crystal, symmetry, case, theory, Seebeck coefficient at 600 K (doping 1e+18 per cm³) [μV/K], Seebeck coefficient at 600 K (doping 1e+19 per cm³) [μV/K], Seebeck coefficient at 600 K (doping 1e+20 per cm³) [μV/K], Seebeck coefficient at 600 K (doping 1e+21 per cm³) [μV/K]
potassium titanium sulfide (K₂TiS₃), "C2/c, No. 15", free holes, HSE06 with spin–orbit coupling, 669, 471, 275, 95